rev-vdW-DF2 gives Ge2BiSc3Te8 (Pm) (+1% strain applied along the [010] axis) a ΔE vs. the undeformed cell of 0.501 meV atom⁻¹ and a uniaxial stress (tension positive) of 0.554 GPa.

SevenNet-l3i5 (machine-learned potential) gives Nb4Mo3Ni2 (P-3m1) (-2.25% strain applied along the [1-100] axis) a ΔE vs. the undeformed cell of 1.525 meV atom⁻¹ and a uniaxial stress (tension positive) of -1.446 GPa.

PET-OMAD-S+D3(BJ) (machine-learned potential) gives Bi2Te3 (P-3m1) (ε_biax = +2% in the (0001) plane) a ΔE vs. the undeformed cell of 3.995 meV atom⁻¹ and an average in-plane stress (σ_xx + σ_yy)/2 (tensile > 0) of 0.852 GPa.

PBEsol predicts that Pd2In3 (P-3m1) (-3% biaxial strain in the (10-10) plane) (remark: doubtful) has a ΔE vs. the undeformed cell of 21.48 meV atom⁻¹.

r²SCAN predicts that CsGeO6Cl (P312) (-0.8% strain applied along the [11-20] axis) has a ΔE vs. the undeformed cell of 0.547 meV atom⁻¹ and a uniaxial stress (tension positive) of -1.245 GPa.

PET-OMat-S (machine-learned potential) gives Pt2Cu3Ga2 (R3m) (-1.5% strain applied along the [0001] axis) a ΔE vs. the undeformed cell of 1.726 meV atom⁻¹ and a uniaxial stress (tension positive) of -2.560 GPa.

SevenNet-0 (machine-learned potential) gives L12 FePt3 (Pm-3m) (-1.6% biaxial strain in the (001) plane) (remark: not the ground state) a ΔE vs. the undeformed cell of 4.507 meV atom⁻¹ and an average in-plane stress (σ_xx + σ_yy)/2 (tensile > 0) of -3.256 GPa.

LDA predicts that KNbS3 (Amm2) (-3.6% strain applied along the [001] axis) has a ΔE vs. the undeformed cell of 4.803 meV atom⁻¹ and a uniaxial stress (tension positive) of -1.775 GPa.

rev-vdW-DF2 predicts that Hf2TiS4Se2 (Cm) (+0.5% biaxial strain in the (001) plane) has a ΔE vs. the undeformed cell of 0.439 meV atom⁻¹ and an average in-plane stress (σ_xx + σ_yy)/2 (tensile > 0) of 0.770 GPa.

BEEF-vdW predicts that PbSi6CGe6 (Cm) (ε_biax = -1% in the (001) plane) has a ΔE vs. the undeformed cell of 2.223 meV atom⁻¹ and an average in-plane stress (σ_xx + σ_yy)/2 (tensile > 0) of -1.645 GPa.

PBEsol predicts that TiNbMo14 (Cmmm) (+1.5% uniaxial strain along [001]) (remark: doubtful) has a ΔE vs. the undeformed cell of 2.994 meV atom⁻¹.

MACE-MPA-0 (machine-learned potential) gives MnSO4 (Cmcm) (+3% [010]/[100] shear strain) a ΔE vs. the undeformed cell of 0.857 meV atom⁻¹ and a σ_shear of 0.710 GPa.

MACE-MPA-0 (machine-learned potential) gives CuAl8 (I4/mmm) (ε_biax = +2% in the (001) plane) a ΔE vs. the undeformed cell of 4.152 meV atom⁻¹ and an average in-plane stress (σ_xx + σ_yy)/2 (tensile > 0) of 2.049 GPa.

PET-OMAD-S+D3(BJ) (machine-learned potential) predicts that C6H8N10O10 (P-1) (-0.5% biaxial strain in the (001) plane) has a ΔE vs. the undeformed cell of 0.028 meV atom⁻¹ and an average in-plane stress (σ_xx + σ_yy)/2 (tensile > 0) of -0.131 GPa.

HSE06 gives In2GaS (Cmcm) (ε_biax = -2% in the (010) plane) (remark: doubtful) a ΔE vs. the undeformed cell of 5.912 meV atom⁻¹.

EAM (force field) gives L12 TiAl3 (Pm-3m) (-3% strain applied along the [110] axis) a ΔE vs. the undeformed cell of 8.608 meV atom⁻¹ and a uniaxial stress (tension positive) of -5.835 GPa.

PET-MAD-S 1.6+D3(BJ) (machine-learned potential) predicts that Hf2Pt2S3Se5 (P3m1) (+2% strain applied along the [1-100] axis) has a ΔE vs. the undeformed cell of 3.257 meV atom⁻¹ and a uniaxial stress (tension positive) of 2.351 GPa.

r²SCAN predicts that LaHgSbS (R-3m) (-3.6% biaxial strain in the (0001) plane) has a ΔE vs. the undeformed cell of 30.11 meV atom⁻¹ and an average in-plane stress (σ_xx + σ_yy)/2 (tensile > 0) of -4.687 GPa.

LAK gives FeAlSn (I4mm) (+1.5% biaxial strain in the (001) plane) (remark: doubtful: the cells may be in different spin or electronic states, so their differences needn't come from the stated change) a ΔE vs. the undeformed cell of -6.905 meV atom⁻¹.

rev-vdW-DF2 gives ZrGeO4 (P4/nbm) (+2% biaxial strain in the (001) plane) a ΔE vs. the undeformed cell of 10.09 meV atom⁻¹ and an average in-plane stress (σ_xx + σ_yy)/2 (tensile > 0) of 7.936 GPa.

r²SCAN gives stannite-type Cu2HgSnS4 (ε_biax = -3% in the (001) plane) a ΔE vs. the undeformed cell of 9.355 meV atom⁻¹ and an average in-plane stress (σ_xx + σ_yy)/2 (tensile > 0) of -2.305 GPa.

PBEsol gives RuAl2 (I4/mmm) (-1% uniaxial strain along [110]) a ΔE vs. the undeformed cell of 1.354 meV atom⁻¹ and a uniaxial stress (tension positive) of -3.058 GPa.

PBEsol predicts that Ga6AlN2As5 (Cm) (-2.4% strain applied along the [010] axis) has a ΔE vs. the undeformed cell of 4.286 meV atom⁻¹ and a uniaxial stress (tension positive) of -3.068 GPa.

PET-OMat-S (machine-learned potential) gives MoIr2Co (Ama2) (uniaxially strained by +3% along [100], zero transverse strain) a ΔE vs. the undeformed cell of 19.08 meV atom⁻¹ and a uniaxial stress (tension positive) of 14.30 GPa.

PET-OMat-S (machine-learned potential) gives Hf2Sc4CuAu (Pmmm) (+1.5% shear strain between [010] and [001]) a ΔE vs. the undeformed cell of 0.798 meV atom⁻¹ and a σ_shear of 0.814 GPa.

PET-MAD-S 1.6 (machine-learned potential) predicts that C40 TiSi2 (P6222) (ε_biax = -1% in the (10-10) plane) has a ΔE vs. the undeformed cell of 3.054 meV atom⁻¹ and an average in-plane stress (σ_xx + σ_yy)/2 (tensile > 0) of -3.604 GPa.

MACE-MPA-0 (machine-learned potential) predicts that Ba2GaNbO6 (P4/mmm) (-2.4% uniaxial strain along [100], other dimensions held) has a ΔE vs. the undeformed cell of 7.043 meV atom⁻¹ and a uniaxial stress (tension positive) of -7.077 GPa.

r2SCAN-L gives cubic HgTe (F-43m) (ε_biax = -3% in the (110) plane) a ΔE vs. the undeformed cell of 11.43 meV atom⁻¹ and an average in-plane stress (σ_xx + σ_yy)/2 (tensile > 0) of -1.661 GPa.

r²SCAN predicts that PdSn3 (Cmce) (ε_biax = +2% in the (100) plane) (remark: doubtful) has a ΔE vs. the undeformed cell of 8.314 meV atom⁻¹.

vdW-DF2 predicts that GaIn4As2Sb3 (I-4m2) (+3% strain applied along the [100] axis) has a ΔE vs. the undeformed cell of 3.889 meV atom⁻¹ and a uniaxial stress (tension positive) of 1.231 GPa.

PET-OMat-S (machine-learned potential) predicts that wurtzite GeC (P63mc) (-1.5% biaxial strain in the (0001) plane) has a ΔE vs. the undeformed cell of 7.837 meV atom⁻¹ and an average in-plane stress (σ_xx + σ_yy)/2 (tensile > 0) of -7.056 GPa.

r2SCAN+rVV10 predicts that PtSCl2 (P-1) (+2.4% biaxial strain in the (100) plane, other dimensions held) has a ΔE vs. the undeformed cell of 4.264 meV atom⁻¹ and an average in-plane stress (σ_xx + σ_yy)/2 (tensile > 0) of 1.379 GPa.